With PBEsol, we obtain for P42/nmc-phase Hf0.5Zr0.5O2 with 6.25% Y and 6.25% Sc cation substitution, compensated by vacancies on 3.12% of the O sites (cell and ions relaxed to zero stress, single Hf14Zr14Y2Sc2O62 SQS cell) (remark: the same calculation in r2SCAN+rVV10 missed its lab check; the tetragonal cell is distorted, and is tetragonal only on average) a mean static dielectric constant at fixed strain of 35.4, a smallest principal static relative permittivity, strain-clamped of 22.9, a middle principal static relative permittivity at fixed strain of 38.1 and a greatest principal value of the static relative permittivity tensor at zero strain change of 45.2.
With LDA, we obtain for a rutile-type TiO2–ZrO2 superlattice with (100) interfaces (3 and 3 cation planes in turn, stress-free, space group P2, the ideal rutile cell's axes, single domain at 0 K and fixed strain) (remark: the same calculation in r2SCAN+rVV10 missed its lab check; the cell is polar, so this may be a frozen ferroelectric's response; undoped rutile TiO2 comes out much too soft) an orientationally averaged static dielectric constant of 43.4, an out-of-plane static relative permittivity of 44.1, a static dielectric constant along a of 44.1, a static κ along the b axis of 49.0 and a static dielectric constant along c of 37.2.
Calculations on Er-doped tetragonal (P42/nmc) Hf0.5Zr0.5O2 with Er on 12.5% of cation sites and compensating vacancies on 3.12% of O sites (cell and ions relaxed to zero stress, single Hf14Zr14Er4O62 SQS cell) with LDA (remark: the same calculation in r2SCAN+rVV10 missed its lab check) yield a mean static dielectric constant at fixed strain of 30.5, a smallest principal static relative permittivity, strain-clamped of 26.0, a middle principal static relative permittivity at fixed strain of 31.3 and a greatest principal value of the static relative permittivity tensor at zero strain change of 34.3.
Calculations on rutile-phase TiO2 ((001) film clamped to the lattice of RhO2, space group P42/mnm, the ideal rutile cell's axes a ≤ b, single domain at 0 K and fixed strain) with r²SCAN+rVV10 with PBEsol's Born charges and ε∞ (remark: this method missed its lab check; undoped rutile TiO2 comes out much too soft) yield an orientationally averaged static dielectric constant of 190, a static ε_r perpendicular to the film surface of 251, a static dielectric constant along a of 160, a static κ along the b axis of 160 and a static dielectric constant along c of 251.
Calculations on Ruddlesden-Popper Sr2TiO4 with Sr-site Ba substitution (x = 4/4 per formula unit) (lowest arrangement found, stress-free, space group P4/nmm, the ideal Ruddlesden-Popper cell's axes a ≤ b, single domain at 0 K and fixed strain) with LDA (remark: the same calculation in r2SCAN+rVV10 missed its lab check) yield an orientationally averaged static dielectric constant of 78.4, a static dielectric constant along a of 108, a static κ along the b axis of 108 and a static dielectric constant along c of 19.1.
With r2SCAN, we obtain for monoclinic (P21/c) HfO2 with uncompensated vacancies on 1.56% of the O sites (clamped to the polar phase's (001) plane at +2% biaxial strain, in its own lowest orientation, Hf32O63 cell) (remark: not checked against measurements) a mean static dielectric constant at fixed strain of 17.6, a static out-of-plane κ at fixed strain, long and twofold axes in the film plane of 20.2, an average high-frequency dielectric constant ε_∞ of 4.68, a smallest principal static relative permittivity, strain-clamped of 14.8, a middle principal static relative permittivity at fixed strain of 17.8 and a greatest principal value of the static relative permittivity tensor at zero strain change of 20.3.
With r2SCAN, we obtain for monoclinic (P21/c) ZrO2 with Te on 12.5% of the cation sites (stress-free, one quasi-random Zr28Te4O64 cell) a mean static dielectric constant at fixed strain of 24.5, a smallest principal static relative permittivity, strain-clamped of 19.6, a middle principal static relative permittivity at fixed strain of 24.9 and a greatest principal value of the static relative permittivity tensor at zero strain change of 29.0.
Calculations on ZrO2 in the polar orthorhombic Pca2_1 structure with Y replacing 12.5% and Ti replacing 6.25% of the cations, charge-balanced by vacancies on 3.12% of the O sites (cell and ions relaxed to zero stress, single Zr26Y4Ti2O62 SQS cell) with r²SCAN+rVV10 (remark: the polar phase is strongly distorted) yield a mean static dielectric constant at fixed strain of 27.3, a static dielectric constant along the long a axis at fixed strain of 22.4, a static dielectric constant along b at fixed strain of 27.5 and an ε_33^S (static, polar axis c) of 31.9.
With LDA, we obtain for monoclinic (P21/c) Hf0.5Zr0.5O2 with Mg on 3.12% of the cation sites and compensating vacancies on 1.56% of the O sites (clamped to the polar phase's (001) plane at -2% biaxial strain, in its own lowest orientation, one quasi-random Zr16Hf15MgO63 cell) (remark: not checked against measurements) a mean static dielectric constant at fixed strain of 17.3, an out-of-plane static permittivity at fixed strain, long axis along the film normal and twofold axis in plane of 14.8, an average high-frequency dielectric constant ε_∞ of 5.11, a smallest principal static relative permittivity, strain-clamped of 14.6, a middle principal static relative permittivity at fixed strain of 18.1 and a greatest principal value of the static relative permittivity tensor at zero strain change of 19.3.
Calculations on N-doped m-Hf0.5Zr0.5O2 (P21/c), 9.38% of anion sites substituted, with 4.69% compensating O vacancies (cell and ions relaxed to zero stress, single Hf16Zr16O55N6 SQS cell) with r2SCAN yield a mean static dielectric constant at fixed strain of 19.2, a smallest principal static relative permittivity, strain-clamped of 16.5, a middle principal static relative permittivity at fixed strain of 20.0 and a greatest principal value of the static relative permittivity tensor at zero strain change of 21.1.
Calculations on (Ga, Nb) co-doped monoclinic HfO2 (P21/c) with 12.5% Ga and 12.5% Nb on the cation sites (cell and ions relaxed to zero stress, single Hf24Ga4Nb4O64 SQS cell) with r2SCAN yield a mean static dielectric constant at fixed strain of 20.1, a smallest principal static relative permittivity, strain-clamped of 16.7, a middle principal static relative permittivity at fixed strain of 20.8 and a greatest principal value of the static relative permittivity tensor at zero strain change of 22.9.
Calculations on Al-substituted polar orthorhombic HfO2 with Al on 18.8% of cation sites and 4.69% of the O sites vacant to compensate it (cell and ions relaxed to zero stress, single Hf26Al6O61 SQS cell) with r²SCAN+rVV10 (remark: the polar phase is strongly distorted) yield a mean static dielectric constant at fixed strain of 25.7, a static dielectric constant along the long a axis at fixed strain of 18.5, a static dielectric constant along b at fixed strain of 24.5 and an ε_33^S (static, polar axis c) of 34.2.
With HSE06, we obtain for Sm-substituted polar orthorhombic Hf0.5Zr0.5O2 with Sm on 6.25% of cation sites and 1.56% of the O sites vacant to compensate it (cell and ions relaxed to zero stress, single Hf15Zr15Sm2O63 SQS cell) a mean static dielectric constant at fixed strain of 23.1, a static dielectric constant along the long a axis at fixed strain of 20.0, a static dielectric constant along b at fixed strain of 24.4 and an ε_33^S (static, polar axis c) of 25.1.
Calculations on Ba-doped m-ZrO2 (P21/c), 3.12 cat% Ba, with 1.56% compensating O vacancies (epitaxial constraint: polar phase (001), biaxial strain -3%, orientation of lowest energy for this phase, 1 SQS, Zr31BaO63) with r2SCAN (remark: not checked against measurements) yield a mean static dielectric constant at fixed strain of 19.2, an out-of-plane static permittivity at fixed strain, long axis along the film normal and twofold axis in plane of 16.9, an average high-frequency dielectric constant ε_∞ of 4.88, a smallest principal static relative permittivity, strain-clamped of 16.5, a middle principal static relative permittivity at fixed strain of 20.3 and a greatest principal value of the static relative permittivity tensor at zero strain change of 20.9.
With HSE06, we obtain for dual cation-doped m-ZrO2 (P21/c) with Gd on 12.5% and Ge on 6.25% of cation sites and charge-compensating vacancies on 3.12% of O sites (cell and ions relaxed to zero stress, single Zr26Gd4Ge2O62 SQS cell) a mean static dielectric constant at fixed strain of 19.1, a smallest principal static relative permittivity, strain-clamped of 16.7, a middle principal static relative permittivity at fixed strain of 19.5 and a greatest principal value of the static relative permittivity tensor at zero strain change of 21.1.
With PBEsol, we obtain for Co-doped m-Hf0.5Zr0.5O2 (P21/c), 3.12 cat% Co, with 1.56% compensating O vacancies (cell and ions relaxed to zero stress, single Zr16Hf15CoO63 SQS cell) a mean static dielectric constant at fixed strain of 19.2, a smallest principal static relative permittivity, strain-clamped of 16.0, a middle principal static relative permittivity at fixed strain of 20.1 and a greatest principal value of the static relative permittivity tensor at zero strain change of 21.6.
Calculations on Ca-doped tetragonal (P42/nmc) HfO2 with Ca on 6.25% of cation sites and compensating vacancies on 3.12% of O sites (epitaxial constraint: polar phase (001), biaxial strain +2%, orientation of lowest energy for this phase, 1 SQS, Hf30Ca2O62) with PBEsol (remark: the same calculation in r2SCAN+rVV10 missed its lab check; the tetragonal cell is distorted, and is tetragonal only on average) yield a mean static dielectric constant at fixed strain of 32.9, a static ε^S_33 in the film frame, with the fourfold axis in the film plane of 40.4, a smallest principal static relative permittivity, strain-clamped of 24.1, a middle principal static relative permittivity at fixed strain of 31.7 and a greatest principal value of the static relative permittivity tensor at zero strain change of 43.0.
Calculations on rutile TiO2 with 2 Ga_Ti and 1 V_O per 24-f.u. cell (lowest arrangement found, stress-free, space group Amm2, the ideal rutile cell's axes a ≤ b, single domain at 0 K and fixed strain) with LDA (remark: the same calculation in r2SCAN+rVV10 missed its lab check; functionals disagree over twofold along one direction; the cell is polar, so this may be a frozen ferroelectric's response; undoped rutile TiO2 comes out much too soft) yield an orientationally averaged static dielectric constant of 189, a static dielectric constant along a of 130, a static κ along the b axis of 130 and a static dielectric constant along c of 306.
With PBEsol, we obtain for anatase TiO2 with 1 Sb for Ti and 1 N for O in 8 formula units (lowest arrangement found, stress-free, space group Cm, the ideal anatase cell's axes a ≤ b, single domain at 0 K and fixed strain) (remark: the same calculation in r2SCAN+rVV10 missed its lab check) an orientationally averaged static dielectric constant of 44.7, a static dielectric constant along a of 54.5, a static κ along the b axis of 53.0 and a static dielectric constant along c of 26.6.
Calculations on Ruddlesden-Popper Sr5Ti4O13 ((001) film at -1% biaxial strain, space group Ccce, the ideal Ruddlesden-Popper cell's axes a ≤ b, single domain at 0 K and fixed strain) with PBEsol (remark: the same calculation in r2SCAN+rVV10 missed its lab check) yield an orientationally averaged static dielectric constant of 159, a static ε_r perpendicular to the film surface of 61.9, a static dielectric constant along a of 208, a static κ along the b axis of 208 and a static dielectric constant along c of 61.9.
With PBEsol, we obtain for Ba-doped tetragonal (P42/nmc) Hf0.5Zr0.5O2 with Ba on 6.25% of cation sites and compensating vacancies on 3.12% of O sites (epitaxial constraint: polar phase (111), biaxial strain -2%, orientation of lowest energy for this phase, 1 SQS, Hf15Zr15Ba2O62) (remark: the same calculation in r2SCAN+rVV10 missed its lab check; the tetragonal cell is distorted, and is tetragonal only on average) a mean static dielectric constant at fixed strain of 26.7, a static ε_zz at fixed strain, z along the film normal and the fourfold axis at about 55° to z of 27.2, a smallest principal static relative permittivity, strain-clamped of 25.3, a middle principal static relative permittivity at fixed strain of 26.8 and a greatest principal value of the static relative permittivity tensor at zero strain change of 28.1.
With LDA, we obtain for tetragonal P42/nmc ZrO2 with Sn substituting 18.8% of the cations (cell and ions relaxed to zero stress, single Zr26Sn6O64 SQS cell) (remark: the same calculation in r2SCAN+rVV10 missed its lab check) a mean static dielectric constant at fixed strain of 50.8, a smallest principal static relative permittivity, strain-clamped of 24.0, a middle principal static relative permittivity at fixed strain of 56.2 and a greatest principal value of the static relative permittivity tensor at zero strain change of 72.3.
Calculations on monoclinic (P21/c) ZrO2 with La on 12.5% of the cation sites and compensating vacancies on 3.12% of the O sites (clamped to the polar phase's (001) plane at 0% biaxial strain, in its own lowest orientation, one quasi-random Zr28La4O62 cell) with r²SCAN+rVV10 (remark: not checked against measurements) yield a mean static dielectric constant at fixed strain of 20.7, an out-of-plane static permittivity at fixed strain, long axis along the film normal and twofold axis in plane of 18.1, an average high-frequency dielectric constant ε_∞ of 4.79, a smallest principal static relative permittivity, strain-clamped of 18.0, a middle principal static relative permittivity at fixed strain of 21.4 and a greatest principal value of the static relative permittivity tensor at zero strain change of 22.7.
With LDA, we obtain for dual cation-doped m-Hf0.5Zr0.5O2 (P21/c) with La on 6.25% and Sc on 6.25% of cation sites and charge-compensating vacancies on 3.12% of O sites (cell and ions relaxed to zero stress, single Hf14Zr14La2Sc2O62 SQS cell) a mean static dielectric constant at fixed strain of 19.0, a smallest principal static relative permittivity, strain-clamped of 16.5, a middle principal static relative permittivity at fixed strain of 19.3 and a greatest principal value of the static relative permittivity tensor at zero strain change of 21.1.
Calculations on tetragonal P42/nmc ZrO2 with Ge substituting 6.25% of the cations (epitaxial constraint: polar phase (111), biaxial strain -2%, orientation of lowest energy for this phase, 1 SQS, Zr30Ge2O64) with r²SCAN+rVV10 (remark: this method missed its lab check) yield a mean static dielectric constant at fixed strain of 45.0, a static ε_zz at fixed strain, z along the film normal and the fourfold axis at about 55° to z of 60.4, a smallest principal static relative permittivity, strain-clamped of 18.7, a middle principal static relative permittivity at fixed strain of 36.0 and a greatest principal value of the static relative permittivity tensor at zero strain change of 80.4.
Calculations on an anatase TiO2 supercell of 8 formula units with 4 Sc and 4 Ta substituting for Ti (most stable ordering identified (P2/c), optimized at zero stress, undistorted anatase axes labeled so that a ≤ b, single-domain state at 0 K and fixed strain) with LDA (remark: the same calculation in r2SCAN+rVV10 missed its lab check) yield an orientationally averaged static dielectric constant of 14.9, a static dielectric constant along a of 15.6, a static κ along the b axis of 15.6 and a static dielectric constant along c of 13.6.
Calculations on dual cation-doped m-ZrO2 (P21/c) with Al on 6.25% and Ce on 3.12% of cation sites and charge-compensating vacancies on 1.56% of O sites (cell and ions relaxed to zero stress, single Zr29Al2CeO63 SQS cell) with r²SCAN+rVV10 yield a mean static dielectric constant at fixed strain of 20.3, a smallest principal static relative permittivity, strain-clamped of 17.4, a middle principal static relative permittivity at fixed strain of 21.6 and a greatest principal value of the static relative permittivity tensor at zero strain change of 22.1.
Calculations on Al-doped m-HfO2 (P21/c), 6.25 cat% Al, with 1.56% compensating O vacancies (epitaxial constraint: polar phase (001), biaxial strain +3%, orientation of lowest energy for this phase, 1 SQS, Hf30Al2O63) with LDA (remark: not checked against measurements) yield a mean static dielectric constant at fixed strain of 17.4, a static out-of-plane κ at fixed strain, long and twofold axes in the film plane of 19.2, an average high-frequency dielectric constant ε_∞ of 4.84, a smallest principal static relative permittivity, strain-clamped of 15.0, a middle principal static relative permittivity at fixed strain of 17.9 and a greatest principal value of the static relative permittivity tensor at zero strain change of 19.4.
With LDA, we obtain for rutile TiO2 with 2 Al for Ti and 1 O vacancy in 24 formula units (lowest arrangement found, stress-free, space group Amm2, the ideal rutile cell's axes a ≤ b, single domain at 0 K and fixed strain) (remark: the same calculation in r2SCAN+rVV10 missed its lab check; functionals disagree over twofold along one direction; functionals disagree on whether it's polar; the cell is polar, so this may be a frozen ferroelectric's response; undoped rutile TiO2 comes out much too soft) an orientationally averaged static dielectric constant of 170, a static dielectric constant along a of 110, a static κ along the b axis of 110 and a static dielectric constant along c of 290.
Calculations on a rutile-type TiO2–HfO2 superlattice with (001) interfaces (alternating 2 and 1 cation planes, relaxed to zero stress, space group P21/c, ideal rutile axes with a ≤ b, single-domain response at constant strain and 0 K) with PBEsol (remark: the same calculation in r2SCAN+rVV10 missed its lab check; the rutile cell can't hold a distortion that may lower it; functionals give different space groups; undoped rutile TiO2 comes out much too soft) yield an orientationally averaged static dielectric constant of 94.6, an out-of-plane static relative permittivity of 96.9, a static dielectric constant along a of 104, a static κ along the b axis of 82.9 and a static dielectric constant along c of 96.9.
Calculations on tetragonal P42/nmc HfO2 with Te substituting 12.5% of the cations (cell and ions relaxed to zero stress, single Hf28Te4O64 SQS cell) with r²SCAN+rVV10 (remark: this method missed its lab check; the tetragonal cell is distorted, and is tetragonal only on average) yield a mean static dielectric constant at fixed strain of 31.7, a smallest principal static relative permittivity, strain-clamped of 21.8, a middle principal static relative permittivity at fixed strain of 34.9 and a greatest principal value of the static relative permittivity tensor at zero strain change of 38.4.
With HSE06, we obtain for polar orthorhombic (Pca21) HfO2 with Gd on 3.12% of the cation sites, Sc on 3.12% of the cation sites and compensating vacancies on 1.56% of the O sites (stress-free, one quasi-random Hf30GdScO63 cell) a mean static dielectric constant at fixed strain of 20.7, a static dielectric constant along the long a axis at fixed strain of 18.3, a static dielectric constant along b at fixed strain of 22.1 and an ε_33^S (static, polar axis c) of 21.8.